Simulation summary

gaseous ZrClBr2 (name: dibromochlorozirconium) was studied in r2SCAN-D4//ωB97X-D3(BJ) (remark: not checked against measurements), where its adiabatic ionization energy equals 7.65 eV and its vertical electron affinity equals 1.22 eV.

Within ωB97M-V//ωB97X-D3(BJ), gaseous AsO(OH)2 (name: dihydroxooxoarsenic) (remark: not checked against measurements) is found to have an adiabatic ionization energy of 9.08 eV, a vertical electron affinity of 2.64 eV, an adiabatic electron affinity of 3.36 eV and an anion vertical detachment energy of 3.66 eV.

Within r2SCAN-D4//ωB97X-D3(BJ), gaseous Zr(NEt2)2 (name: bis(diethylamido)zirconium) (remark: not checked against measurements; a ground state's spin is unsure) is found to have an adiabatic ionization energy (the cation is rearranged) of 4.95 eV, a vertical electron affinity of 0.23 eV and an adiabatic electron affinity of 0.35 eV.

gaseous VCl2(SMe) (name: dichloro(methanethiolato)vanadium) was studied in ωB97M-V//ωB97X-D3(BJ) (remark: not checked against measurements), where its adiabatic ionization energy (the cation is rearranged) equals 8.69 eV.

gaseous TiCl2(NCO) (name: dichloro(isocyanato)titanium) was studied in ωB97M-V//ωB97X-D3(BJ) (remark: not checked against measurements), where its adiabatic ionization energy equals 8.88 eV.

Within ωB97M-V//ωB97X-D3(BJ), gaseous CBrI3 (name: bromotriiodomethane) (remark: not checked against measurements) is found to have an adiabatic ionization energy (the cation is rearranged) of 9.06 eV, a vertical electron affinity of 1.31 eV, an adiabatic electron affinity of 1.92 eV and an anion vertical detachment energy of 2.69 eV.

Within ωB97M-V//ωB97X-D3(BJ), gaseous CHI2 (name: diiodomethyl radical) is found to have an adiabatic ionization energy of 7.82 eV.

gaseous NiO (name: nickel monoxide) was studied in PBE0-D3(BJ)//ωB97X-D3(BJ) (remark: the double hybrid and the other functionals disagree), where its adiabatic ionization energy equals 9.08 eV.

gaseous AsF3 (name: arsenic trifluoride) was studied in r2SCAN-D4//ωB97X-D3(BJ) (remark: not checked against measurements), where its adiabatic ionization energy equals 12.12 eV, its adiabatic electron affinity equals 0.71 eV and its anion vertical detachment energy equals 2.83 eV.

gaseous BMeBr (name: bromo(methyl)boron) was studied in CCSD(T)//ωB97X-D3(BJ), where its adiabatic ionization energy equals 6.64 eV.

gaseous GaBr3 (name: gallium tribromide) was studied in CCSD(T)//ωB97X-D3(BJ) (remark: not checked against measurements), where its adiabatic ionization energy equals 10.47 eV, its vertical electron affinity equals 0.70 eV, its adiabatic electron affinity equals 1.98 eV and its anion vertical detachment energy equals 3.15 eV.

Within B2GP-PLYP-D3(BJ)//ωB97X-D3(BJ), gaseous CdF2 (name: cadmium difluoride) (remark: not checked against measurements) is found to have an adiabatic ionization energy of 12.93 eV, a vertical electron affinity of 0.65 eV, an adiabatic electron affinity of 1.37 eV and an anion vertical detachment energy of 2.53 eV.

Within r2SCAN-D4//ωB97X-D3(BJ), gaseous BCl3(PH3) (name: trichloro(phosphine)boron) (remark: not checked against measurements; DFT may falsely share the charge between the ion's pieces) is found to have an adiabatic ionization energy (the cation is in loosely held pieces) of 9.23 eV.

gaseous TiCl3(NHtBu) (name: (tert-butylamido)trichlorotitanium) was studied in B2GP-PLYP-D3(BJ)//ωB97X-D3(BJ) (remark: not checked against measurements; the ion is at best metastable), where its adiabatic ionization energy equals 8.93 eV.

Within ωB97M-V//ωB97X-D3(BJ), gaseous CrI3 (name: chromium triiodide) (remark: not checked against measurements) is found to have an adiabatic ionization energy (the cation is rearranged) of 8.76 eV and an adiabatic electron affinity of 4.27 eV.

gaseous FCO (name: fluoroformyl radical) was studied in CCSD(T)//ωB97X-D3(BJ), where its adiabatic ionization energy equals 9.31 eV.

Within ωB97M-V//ωB97X-D3(BJ), gaseous TiCl(NEt2) (name: chloro(diethylamido)titanium) (remark: not checked against measurements) is found to have an adiabatic ionization energy of 6.32 eV.

gaseous Ni(MeCp)(allyl) (name: (allyl)(methylcyclopentadienyl)nickel) was studied in PBE0-D3(BJ)//ωB97X-D3(BJ) (remark: not checked against measurements), where its adiabatic ionization energy (the cation is rearranged) equals 6.62 eV and its adiabatic electron affinity equals 0.39 eV.

gaseous AlMe2(NMe2) (name: (dimethylamido)dimethylaluminium) was studied in B2GP-PLYP-D3(BJ)//ωB97X-D3(BJ) (remark: not checked against measurements), where its adiabatic ionization energy equals 7.72 eV.

gaseous TaCl4(NEtMe) (name: tetrachloro(ethylmethylamido)tantalum) was studied in r2SCAN-D4//ωB97X-D3(BJ) (remark: not checked against measurements; the ion is at best metastable), where its adiabatic ionization energy equals 8.14 eV.

Within ωB97M-V//ωB97X-D3(BJ), gaseous CH2CHNH (remark: not checked against measurements) is found to have an adiabatic ionization energy (the cation is rearranged) of 8.10 eV.

gaseous Al(OH)2 (name: dihydroxoaluminium) was studied in PBE0-D3(BJ)//ωB97X-D3(BJ) (remark: not checked against measurements; a structure keeps a stray imaginary mode), where its adiabatic ionization energy equals 7.39 eV.

gaseous MoOS2 (name: oxodisulfidomolybdenum) was studied in CCSD(T)//ωB97X-D3(BJ) (remark: not checked against measurements), where its adiabatic ionization energy (the cation is rearranged) equals 8.69 eV, its vertical electron affinity equals 3.07 eV, its adiabatic electron affinity equals 3.46 eV and its anion vertical detachment energy equals 3.84 eV.

Within B2GP-PLYP-D3(BJ)//ωB97X-D3(BJ), gaseous Mn(MeCp)(CO) (name: carbonyl(methylcyclopentadienyl)manganese) (remark: this method's mean absolute error is over its lab check's limit; spin-contaminated) is found to have an adiabatic ionization energy of 5.73 eV.